First-principles data

Hf0.5Zr0.5O2 in the tetragonal P42/nmc structure with In replacing 18.8% of the cations, charge-balanced by vacancies on 4.69% of the O sites, stress-free, one quasi-random Hf13Zr13In6O61 cell by r²SCAN+rVV10 (remark: the tetragonal cell is distorted, and is tetragonal only on average; nearer to cubic than to tetragonal) -> density 8.046 g/cm³, effective polar phonon frequency 267 cm-1
WF6 + BH3 → WHF5 + BH2F ligand-exchange transition state in the gas phase, singlet path, step 2 of 2 by ωB97X-V -> magnitude of the imaginary frequency 119 cm-1, total Hirshfeld charge on the first reactant's atoms -0.06 e
HfO2/SiO2 on Si(001) (model 2), Si atom (bonded to 4 Si at 2.35 to 2.36 Å; 7.2 Å into the Si from the Si/SiO2 interface at the channel's lower face) in a stack by HSE (remark: one small model of the interface) -> intrinsic-atomic-orbital (IAO) charge of Si (ground state) 0.00 e
electron-induced dipolar dissociation of gaseous HfCl(NH2)2 into Cl⁻ and Hf(NH2)2⁺ by CCSD(T)//ωB97X-D3(BJ) (remark: not checked against measurements) -> thermochemical threshold energy at 0 K 8.01 eV
pyridine adsorbed on Mo(110), with half a layer of O in threefold hollows (2×1), coverage 0.89 per nm², intact by r²SCAN+rVV10 -> deformation energy of the surface 0.14 eV, deformation energy of the adsorbate 0.07 eV, interaction energy of the deformed adsorbate and surface -1.51 eV, nonlocal dispersion term of the adsorption energy -0.50 eV
amorphous In-Ga-O with In:Ga = 1:5, O atom (bonded to 3 Ga at 1.86 to 2.10 Å), defect-free, quenched sample 1 by r²SCAN (remark: such values missed their lab check; a learned potential made the glass; the sign means little, as η is near 1) -> quadrupole coupling C_Q of ¹⁷O 3.95 MHz, field-gradient asymmetry η 0.90
the gas-phase dissociation TaCl5(PH3)⁻ → TaCl5⁻ + PH3 by ωB97M-V//ωB97X-D3(BJ) (remark: not checked against measurements; far from the other functionals) -> dissociation energy at 0 K 0.43 eV
clean ruthenium (0001) versus OH-terminated amorphous TiO2 (4.1 OH/nm²), initial uptake of tricarbonyl(trimethylenemethane)ruthenium with no inhibitor, precursor at 10 Pa by transition-state theory on rev-vdW-DF2//r²SCAN+rVV10 (no better than guessing on published processes) (remark: this method missed its lab check on sticking probabilities; first steps on ideal surfaces, not a film's selectivity; one patch of a glass that a learned potential made; this approach missed its lab check on selectivity; uptake on Ru(0001) may be too high) -> log10 of the uptake rate on Ru(0001) over that on TiO2 (150 °C) 9.9, log10 of the uptake rate on Ru(0001) over that on TiO2 (250 °C) 9.5